First-principles data

Task: estimate the MS2 result for an isolated sheet of GeS (+1% biaxial strain in its plane).
Answer: ionization energy 5.36 eV

Task: estimate the r2SCAN meta-GGA result for an isolated sheet of Hf3ZrSe8 (+1.5% uniaxial strain along a shortest lattice vector).
Answer: ionization energy 5.94 eV

Q: What does DFT (PBEsol) give for a sheet of CdGeI6?
A: The ionization energy is 6.06 eV.

Task: estimate the MS2 result for an isolated sheet of GeSe (+1.5% biaxial strain in its plane).
Answer: ionization energy 4.57 eV

Q: What does vdW-DF2 give for an isolated sheet of MnNi2Cl6?
A: The ionization energy is 6.76 eV.

Task: estimate the SCAN result for an isolated sheet of WMoS4.
Answer: ionization energy 6.09 eV

Q: What does HSE06 hybrid DFT give for a sheet of MoS2?
A: The ionization energy is 6.41 eV.

Task: estimate the HSE06@PBE result for a sheet of GaTe.
Answer: ionization energy 5.65 eV

Task: estimate the DFT (PBE) result for an isolated sheet of Sc2SeTe2 (+2.4% uniaxial strain in its plane, at right angles to a shortest lattice vector).
Answer: ionization energy 5.38 eV

Task: estimate the DFT-LDA result for an isolated sheet of SnO.
Answer: ionization energy 5.70 eV

Task: estimate the r2SCAN+D4 result for an isolated sheet of Al2SeS (+3% biaxial strain in its plane).
Answer: ionization energy 6.12 eV

Task: estimate the PW91 result for a sheet of GeSb2Te4 (remark: doubtful).
Answer: ionization energy 4.64 eV

Task: estimate the DFT (PBEsol) result for a sheet of SnGeSb4Se8.
Answer: ionization energy 5.14 eV

Task: estimate the DFT (PBEsol) result for an isolated sheet of PbSe (on the lattice of SnSe).
Answer: ionization energy 4.13 eV

Task: estimate the DFT (PBEsol) result for a sheet of CrPCl (+2% uniaxial strain in its plane, at right angles to a shortest lattice vector) (remark: doubtful).
Answer: ionization energy 6.09 eV

Q: What does DFT (PBE) give for a sheet of Mo2S3Se (remark: doubtful)?
A: The ionization energy is 5.55 eV.

Task: estimate the DFT (PBEsol) result for an isolated sheet of In6TeSSe4 (+1.6% uniaxial strain in its plane, at right angles to a shortest lattice vector) (remark: doubtful).
Answer: ionization energy 5.62 eV

Task: estimate the HSE03 result for an isolated sheet of Mg2SnBr6 (+1.6% biaxial strain in its plane).
Answer: ionization energy 6.78 eV

Q: What does PBE0@PBE give for a sheet of Ga4TeSeS2 (+4% biaxial strain in its plane) (remark: doubtful)?
A: The ionization energy is 6.77 eV.

Q: What does MS2 give for an isolated sheet of InGaSe2 (remark: doubtful)?
A: The ionization energy is 6.25 eV.

Task: estimate the BLYP result for a sheet of As2SeS2 (+2% biaxial strain in its plane).
Answer: ionization energy 5.41 eV

Task: estimate the DFT (PBE) result for an isolated sheet of GeAsSe.
Answer: ionization energy 5.66 eV

Q: What does rVV10 give for an isolated sheet of TeMoO6 (remark: doubtful)?
A: The ionization energy is 8.14 eV.

Q: What does PBE+D3(BJ) give for an isolated sheet of Cd2PI?
A: The ionization energy is 4.28 eV.